First-principles data

compound  symmetry  method  enthalpy of formation [eV per atom]
In4P3Te  Pm-3m  PET-OMAD-S (machine-learned potential)  0.00
In3GaN3Sb  Pm  HSE  0.25